Simulation summary

Task: estimate the PBEsol ΔSCF on r2SCAN+rVV10 geometries result for a surface Ru atom (bonded to 9 Ru, and to N of the adsorbate; 0.1 Å above the adsorbate-free surface's top heavy atom) beside intact adsorbed NMe3 on adsorbate-free Ru(0001) (0.99 nm⁻² coverage) (remark: its lab check passed, but had no case like this).
Answer: core-level Ru 3d5/2 binding energy (from the Fermi level, calibrated to one measured line) 279.83 eV and core-level Ru 3d5/2 binding-energy shift (relative to the substrate's own line) -0.17 eV

Q: What does RPBE ΔSCF on r2SCAN+rVV10 geometries give for a surface Ru atom (bonded to 6 Al and 4 Ru, and to 3 C and Ru of the adsorbate; 0.4 Å above the adsorbate-free surface's top heavy atom) beside intact adsorbed Ru(EtCp)2 on bare RuAl (110) substrate (1.00 nm⁻² coverage) (remark: its lab check passed, but had no case like this; partly dissociated, with a bond stretched by over 18%; its calibration, in a metal, may not carry over; at best metastable, as a reacted form is lower)?
A: The core-level Ru 3d5/2 binding energy (from the Fermi level, calibrated to one measured line) is 279.46 eV.